| formula | functional | remark | result |
|---|---|---|---|
| a-Ga₂₆Ge₂₅Se₄₉ (at.%) | r2SCAN+rVV10 | a learned potential made the glass | harmonic heat capacity at 100 K 0.226 kJ/(kg K); harmonic heat capacity at 150 K 0.274 kJ/(kg K); harmonic heat capacity at 200 K 0.296 kJ/(kg K); harmonic heat capacity at 250 K 0.308 kJ/(kg K); harmonic heat capacity at 300 K 0.315 kJ/(kg K); harmonic heat capacity at 400 K 0.323 kJ/(kg K) |
| a-C₉₀Si₁₀ (3.235 g/cm3) | r2SCAN+rVV10 | a learned potential made the glass | harmonic heat capacity at 500 K 1.14 kJ/(kg K); harmonic heat capacity at 600 K 1.30 kJ/(kg K) |
| amorphous Zr54Cu46 | r²SCAN | a learned potential made the glass | harmonic heat capacity at 100 K 0.223 kJ/(kg K); harmonic heat capacity at 150 K 0.268 kJ/(kg K); harmonic heat capacity at 200 K 0.288 kJ/(kg K); harmonic heat capacity at 250 K 0.298 kJ/(kg K); harmonic heat capacity at 300 K 0.304 kJ/(kg K); harmonic heat capacity at 400 K 0.310 kJ/(kg K) |
| amorphous Si82Al18 oxide | r2SCAN+rVV10 | a learned potential made the glass | harmonic heat capacity at 500 K 0.976 kJ/(kg K); harmonic heat capacity at 600 K 1.04 kJ/(kg K) |
| amorphous Ta75P25 | r²SCAN | a learned potential made the glass | harmonic heat capacity at 500 K 0.169 kJ/(kg K); harmonic heat capacity at 600 K 0.170 kJ/(kg K) |
| a-O₆₀Al₄₀ | r2SCAN+rVV10 | a learned potential made the glass | harmonic heat capacity at 100 K 0.218 kJ/(kg K); harmonic heat capacity at 150 K 0.393 kJ/(kg K); harmonic heat capacity at 200 K 0.549 kJ/(kg K); harmonic heat capacity at 250 K 0.680 kJ/(kg K); harmonic heat capacity at 300 K 0.783 kJ/(kg K); harmonic heat capacity at 400 K 0.927 kJ/(kg K) |
| amorphous Ga38Bi36Te26 oxide | r2SCAN+rVV10 | a learned potential made the glass | harmonic heat capacity at 500 K 0.369 kJ/(kg K); harmonic heat capacity at 600 K 0.380 kJ/(kg K) |
| a-Si₀.₇Al₀.₂₂Zr₀.₀₈O₀.₈₆₈N₀.₆₈₂ | r2SCAN+rVV10 | a learned potential made the glass | harmonic heat capacity at 500 K 0.895 kJ/(kg K); harmonic heat capacity at 600 K 0.953 kJ/(kg K) |
| a-Si₂₂Sb₁₂Te₂₇Se₃₉ (at.%) | r2SCAN+rVV10 | a learned potential made the glass | harmonic heat capacity at 100 K 0.192 kJ/(kg K); harmonic heat capacity at 150 K 0.227 kJ/(kg K); harmonic heat capacity at 200 K 0.247 kJ/(kg K); harmonic heat capacity at 250 K 0.260 kJ/(kg K); harmonic heat capacity at 300 K 0.268 kJ/(kg K); harmonic heat capacity at 400 K 0.277 kJ/(kg K) |
| amorphous W₆₈Si₃₂ alloy (at.%) | r²SCAN | a learned potential made the glass | harmonic heat capacity at 100 K 0.107 kJ/(kg K); harmonic heat capacity at 150 K 0.135 kJ/(kg K); harmonic heat capacity at 200 K 0.152 kJ/(kg K); harmonic heat capacity at 250 K 0.162 kJ/(kg K); harmonic heat capacity at 300 K 0.169 kJ/(kg K); harmonic heat capacity at 400 K 0.176 kJ/(kg K) |
| a-W₆₀B₂₀N₂₀ | r²SCAN | a learned potential made the glass | harmonic heat capacity at 500 K 0.197 kJ/(kg K); harmonic heat capacity at 600 K 0.203 kJ/(kg K) |
| amorphous Zr33Hf27Y21Ti19 oxide | r2SCAN+rVV10 | a learned potential made the glass | harmonic heat capacity at 500 K 0.473 kJ/(kg K); harmonic heat capacity at 600 K 0.489 kJ/(kg K) |
| amorphous Al56Si34Y10 oxide | r2SCAN+rVV10 | a learned potential made the glass | harmonic heat capacity at 500 K 0.904 kJ/(kg K); harmonic heat capacity at 600 K 0.955 kJ/(kg K) |
| a-(ZnO)₀.₈₈₉(Al₂O₃)₀.₁₁₁ | r2SCAN+rVV10 | a learned potential made the glass | harmonic heat capacity at 500 K 0.625 kJ/(kg K); harmonic heat capacity at 600 K 0.645 kJ/(kg K) |
| a-(ZrO₂)₀.₈₀₂(Al₂O₃)₀.₀₇(SiO₂)₀.₁₂₈ | r2SCAN+rVV10 | a learned potential made the glass | harmonic heat capacity at 100 K 0.183 kJ/(kg K); harmonic heat capacity at 150 K 0.293 kJ/(kg K); harmonic heat capacity at 200 K 0.382 kJ/(kg K); harmonic heat capacity at 250 K 0.448 kJ/(kg K); harmonic heat capacity at 300 K 0.498 kJ/(kg K); harmonic heat capacity at 400 K 0.563 kJ/(kg K) |
| amorphous Co₇₂Fe₁₈B₁₀ alloy (at.%) | r²SCAN | a learned potential made the glass | harmonic heat capacity at 500 K 0.446 kJ/(kg K); harmonic heat capacity at 600 K 0.451 kJ/(kg K) |
| a-Ge₇Sb₃₅Te₅₈ (at.%) | r2SCAN+rVV10 | a learned potential made the glass | harmonic heat capacity at 100 K 0.172 kJ/(kg K); harmonic heat capacity at 150 K 0.189 kJ/(kg K); harmonic heat capacity at 200 K 0.195 kJ/(kg K); harmonic heat capacity at 250 K 0.199 kJ/(kg K); harmonic heat capacity at 300 K 0.200 kJ/(kg K); harmonic heat capacity at 400 K 0.202 kJ/(kg K) |
| a-Ge₆Te₈₃Se₁₁ (at.%) | r2SCAN+rVV10 | a learned potential made the glass | harmonic heat capacity at 500 K 0.208 kJ/(kg K); harmonic heat capacity at 600 K 0.208 kJ/(kg K) |
| amorphous Al61Si26Ta13 oxide | r2SCAN+rVV10 | a learned potential made the glass | harmonic heat capacity at 500 K 0.752 kJ/(kg K); harmonic heat capacity at 600 K 0.794 kJ/(kg K) |
| a-As₁₆Te₁₀Se₄₈S₂₆ (at.%) | r2SCAN+rVV10 | a learned potential made the glass | harmonic heat capacity at 500 K 0.343 kJ/(kg K); harmonic heat capacity at 600 K 0.345 kJ/(kg K) |
| a-Si₄₆N₃₄C₂₀ (2.736 g/cm3) | r2SCAN+rVV10 | a learned potential made the glass; the glass is under strong stress | harmonic heat capacity at 100 K 0.162 kJ/(kg K); harmonic heat capacity at 150 K 0.328 kJ/(kg K); harmonic heat capacity at 200 K 0.485 kJ/(kg K); harmonic heat capacity at 250 K 0.621 kJ/(kg K); harmonic heat capacity at 300 K 0.732 kJ/(kg K); harmonic heat capacity at 400 K 0.892 kJ/(kg K) |
| amorphous Si81Al19 oxynitride with 48% N | r2SCAN+rVV10 | a learned potential made the glass | harmonic heat capacity at 500 K 0.970 kJ/(kg K); harmonic heat capacity at 600 K 1.04 kJ/(kg K) |
| amorphous B61C31N8 at 1.539 g/cm³ | r2SCAN+rVV10 | a learned potential made the glass | harmonic heat capacity at 100 K 0.239 kJ/(kg K); harmonic heat capacity at 150 K 0.451 kJ/(kg K); harmonic heat capacity at 200 K 0.671 kJ/(kg K); harmonic heat capacity at 250 K 0.877 kJ/(kg K); harmonic heat capacity at 300 K 1.06 kJ/(kg K); harmonic heat capacity at 400 K 1.35 kJ/(kg K) |
| amorphous Zr77Al23 oxide | r2SCAN+rVV10 | a learned potential made the glass | harmonic heat capacity at 100 K 0.179 kJ/(kg K); harmonic heat capacity at 150 K 0.291 kJ/(kg K); harmonic heat capacity at 200 K 0.380 kJ/(kg K); harmonic heat capacity at 250 K 0.447 kJ/(kg K); harmonic heat capacity at 300 K 0.496 kJ/(kg K); harmonic heat capacity at 400 K 0.559 kJ/(kg K) |
| a-H₁₂.₅Si₈₇.₅ (2.4 g/cm3) | r2SCAN+rVV10 | a learned potential made the glass | harmonic heat capacity at 100 K 0.299 kJ/(kg K); harmonic heat capacity at 150 K 0.463 kJ/(kg K); harmonic heat capacity at 200 K 0.592 kJ/(kg K); harmonic heat capacity at 250 K 0.686 kJ/(kg K); harmonic heat capacity at 300 K 0.752 kJ/(kg K); harmonic heat capacity at 400 K 0.834 kJ/(kg K) |
| amorphous Si50Y29La21 oxide | r2SCAN+rVV10 | a learned potential made the glass | harmonic heat capacity at 500 K 0.599 kJ/(kg K); harmonic heat capacity at 600 K 0.627 kJ/(kg K) |
| amorphous Si66Al34 oxide | r2SCAN+rVV10 | a learned potential made the glass | harmonic heat capacity at 500 K 0.984 kJ/(kg K); harmonic heat capacity at 600 K 1.05 kJ/(kg K) |
| a-(Ta₂O₅)₀.₅₉(Nb₂O₅)₀.₄₁ | r2SCAN+rVV10 | a learned potential made the glass | harmonic heat capacity at 100 K 0.151 kJ/(kg K); harmonic heat capacity at 150 K 0.223 kJ/(kg K); harmonic heat capacity at 200 K 0.277 kJ/(kg K); harmonic heat capacity at 250 K 0.318 kJ/(kg K); harmonic heat capacity at 300 K 0.349 kJ/(kg K); harmonic heat capacity at 400 K 0.391 kJ/(kg K) |
| amorphous Al55Si45 oxynitride with 6% N | r2SCAN+rVV10 | a learned potential made the glass | harmonic heat capacity at 500 K 0.993 kJ/(kg K); harmonic heat capacity at 600 K 1.05 kJ/(kg K) |
| a-As₄₅Se₂₁S₃₄ (at.%) | r2SCAN+rVV10 | a learned potential made the glass | harmonic heat capacity at 100 K 0.251 kJ/(kg K); harmonic heat capacity at 150 K 0.312 kJ/(kg K); harmonic heat capacity at 200 K 0.346 kJ/(kg K); harmonic heat capacity at 250 K 0.365 kJ/(kg K); harmonic heat capacity at 300 K 0.377 kJ/(kg K); harmonic heat capacity at 400 K 0.389 kJ/(kg K) |
| amorphous Zr93Y7 oxide | r2SCAN+rVV10 | a learned potential made the glass | harmonic heat capacity at 100 K 0.175 kJ/(kg K); harmonic heat capacity at 150 K 0.279 kJ/(kg K); harmonic heat capacity at 200 K 0.359 kJ/(kg K); harmonic heat capacity at 250 K 0.418 kJ/(kg K); harmonic heat capacity at 300 K 0.460 kJ/(kg K); harmonic heat capacity at 400 K 0.512 kJ/(kg K) |
| amorphous Ta55Hf27Zr10Nb8 oxide | r2SCAN+rVV10 | a learned potential made the glass | harmonic heat capacity at 100 K 0.131 kJ/(kg K); harmonic heat capacity at 150 K 0.193 kJ/(kg K); harmonic heat capacity at 200 K 0.241 kJ/(kg K); harmonic heat capacity at 250 K 0.278 kJ/(kg K); harmonic heat capacity at 300 K 0.305 kJ/(kg K); harmonic heat capacity at 400 K 0.341 kJ/(kg K) |